First-principles data

## CaCu2Al(01-15) (R-3m, rhombohedral)
r²SCAN results
surface energy γ: 1.07 J/m2

## Sn4OF6(001) (P212121, orthorhombic)
r²SCAN results
surface energy γ: 0.17 J/m2

## Au8Sn3(-111) (P-1, triclinic)
r²SCAN results
surface energy γ: 0.45 J/m2

## Ti3RhN (Cmcm), (001) surface
r²SCAN results
surface energy γ: 2.30 J/m2

## KSrTa2O6 (P4/mmm), (210) surface
GGA-PBEsol results
surface energy γ: 1.29 J/m2

## BiS2 (C2/m), (001) surface
r2SCAN+D4 results
surface energy γ: 0.27 J/m2

## Ga2MoO6(110) (P42/mnm, tetragonal)
r²SCAN results
surface energy γ: 0.57 J/m2

## Zr2Ni6Cu(010) (C2/m, monoclinic), no spin
r²SCAN results
surface energy γ: 2.35 J/m2

## Ru2FeSi (Fm-3m), (111) surface
r2SCAN+rVV10 results
surface energy γ: 3.35 J/m2

## Na6GaAs3(010) (P21/c, monoclinic)
r2SCAN+rVV10 results
surface energy γ: 0.46 J/m2

## Th2Ge(103) (I4/mcm, tetragonal)
r²SCAN results
surface energy γ: 1.41 J/m2

## Tc2Al(110) (I4/mmm, tetragonal)
r²SCAN results
surface energy γ: 2.59 J/m2

## PbPt7(SO4)8(10-1) (P-1, triclinic)
r²SCAN results
surface energy γ: 0.40 J/m2

## Sr5Ge3 (I4/mcm), (102) surface
r2SCAN+rVV10 results
surface energy γ: 0.76 J/m2

## MgPd(211) (P4/mmm, tetragonal)
r²SCAN results
surface energy γ: 1.39 J/m2

## Y3GaN2(10-11) (P63/mmc, hexagonal)
r2SCAN+rVV10 results
surface energy γ: 1.45 J/m2

## C3AsN3F8 (C2/c), (001) surface
r2SCAN+rVV10 results
surface energy γ: 0.08 J/m2

## ScHf4N5(103) (Immm, orthorhombic)
r²SCAN results
surface energy γ: 2.06 J/m2

## Fe5Co(101) (Cmmm, orthorhombic)
r²SCAN results
surface energy γ: 2.72 J/m2

## Mn16Si15O45(CO3) (P1), (11-1) surface
r2SCAN+U results
surface energy γ: 0.82 J/m2

## MgCu4In (F-43m), (111) surface
GGA-PBEsol results
surface energy γ: 1.45 J/m2

## Cu2GeSe2S (Imm2), (112) surface
r²SCAN results
surface energy γ: 0.41 J/m2

## Pt5Be3(001) (P4/mmm, tetragonal)
r²SCAN results
surface energy γ: 1.86 J/m2

## ScRhAl5(001) (P4/mmm, tetragonal)
r²SCAN results
surface energy γ: 1.46 J/m2

## CaBi2Se4(10-1) (P2/m, monoclinic)
r²SCAN results
surface energy γ: 0.28 J/m2

## Ca7Ga3N2(110) (Cmmm, orthorhombic)
r²SCAN results
surface energy γ: 0.73 J/m2

## Ca4As2S(111) (Fd-3m, cubic)
r2SCAN+rVV10 results
surface energy γ: 0.88 J/m2

## CaLa2PtO6(110) (P21/c, monoclinic)
r2SCAN+rVV10 results
remark: may be polar
surface energy γ: 1.74 J/m2

## Sm2Cr2C3(001) (C2/m, monoclinic)
r²SCAN results
surface energy γ: 1.29 J/m2

## Ho2MgTiO6(10-1) (P21/c, monoclinic)
r²SCAN results
surface energy γ: 1.60 J/m2

## tristrontium aluminate(01-12) (R3c, rhombohedral)
r²SCAN results
surface energy γ: 1.21 J/m2

## Ag4HgGe2S7(001) (Cc, monoclinic)
r²SCAN results
surface energy γ: 0.31 J/m2